monoclinic Ga2Se3 was studied in rev-vdW-DF2, where its ρ equals 4.98 g/cc and its energy relative to the most stable decomposition products equals -21 meV per atom.

Within DFT-PBE, rhombohedral Sc5SnS4 (No. 166) is found to have a bulk modulus of 90 GPa.

Within DFT-PBE, Cs2LiVS4 (Fddd) is found to have a computed minimum direct energy gap of 1.63 eV.

Within DFT (r2SCAN), orthorhombic HoZn3 (No. 63) (no spin) is found to have an enthalpy of formation of -0.35 eV atom⁻¹.

Within DFT-PBE, tetragonal TiIr is found to have a magnetic moment of 0.00 μB per atom.

KNaTi2O5 (Cm) was studied in DFT (r2SCAN), where its mean atomic volume equals 14.8 Å³ per atom.

orthorhombic Mn4Si (No. 71) was studied in DFT (r2SCAN), where its largest local moment equals 3.43 μ_B, its saturation magnetization equals 0.00 T, its absolute DOS spin polarization at EF equals 0.0 % and its energy change from FM to the most stable non-FM ordering equals -192.1 meV per magnetic atom.

tetragonal RbTl2Al2F9 (No. 100) was studied in DFT (r2SCAN), where its magnetic moment equals 0.00 μB per atom.

Within DFT (r2SCAN), tetragonal NaAg4F5 (No. 87) is found to have a mean atomic volume of 13.7 Å³ per atom.

Within DFT (r2SCAN), tetragonal KMn2AsTe (No. 107) is found to have a mean atomic volume of 26.7 Å³ per atom.

Within DFT (r2SCAN), hexagonal Laves phase Mn2Co3Ge (P63/mmc) is found to have a largest local moment of 3.84 μ_B, an absolute DOS spin polarization at EF of 62 % and an energy change from FM to the most stable non-FM ordering of 22 meV per magnetic atom.

Si2H5O(OH) (P1) was studied in r²SCAN+D4, where its magnetic moment equals 0.00 μB per atom.

Within DFT (r2SCAN), monoclinic Sr4CrOsTc2O12 (No. 4) is found to have a ρ of 6.72 g/cc, an energy relative to the most stable decomposition products of 2 meV per atom and an atomisation energy per atom of 5.70 eV atom⁻¹.

Within isotropic Eliashberg theory in PBEsol, tetragonal KZn2Sb2 (No. 139) is found to have an isotropic Eliashberg Tc of 0.2 K.

Within HSEsol, orthorhombic CsCdSb (No. 63) is found to have a magnetic moment of 0.00 μB per atom.

tetragonal Li2BaAg2S3 (No. 115) was studied in hybrid DFT (HSE06), where its computed minimum direct energy gap equals 2.24 eV, its ρ equals 4.74 g/cc and its energy relative to the most stable decomposition products equals 61 meV per atom.